Computed values

Task: estimate the DFT (PBE) result for CuLaNCl in R3m, rhombohedral.
Answer: enthalpy of formation -1.12 eV atom⁻¹